Simulation summary

At the DFT-HSE06 level, an interstitial H atom in zincblende GaAs (F-43m) (charge 0, spin 1/2, about C3v symmetry, nucleus: As with 4 Ga at 2.43 to 2.45 Å, 4.58 Å from the atom with the most spin, mean of 3 alike) (remark: this charge is never the stable one) shows a ⁷⁵As NQCC of -14.3 MHz, an electric field gradient asymmetry parameter of 0.20, an integrated spin magnetization in the atom's Voronoi volume of 0.030 electrons, a net s-electron spin within the atom's projector augmented-wave sphere of 0.002 electrons, a net p-electron spin within the atom's projector augmented-wave sphere of 0.010 electrons and a d-orbital spin population in the atom's PAW sphere of 0.001 electrons.